Simulation summary

ωB97M-V/C-PCM//B3LYP-D4 with no outer waters and a literature proton hydration energy gives the aqueous equilibrium [Sc(OH)2(H2O)4]⁺ ⇌ [Sc(OH)3(H2O)3] + H⁺ (remark: the same calculation in ωB97M-V/SMD missed its lab check; a structure keeps a stray imaginary mode) an acid dissociation constant (pKa) at 25 °C of 5.8.

ωB97X-D3(BJ) predicts that gaseous P(NCO)3⁺ (doublet, cation of: tris(isocyanato)phosphine) has a central atom–ligand distance d(P–N) of 1.612 Å, a minimum bond angle θ(N–P–N) of 109 degrees and a widest N–P–N angle of 110 degrees.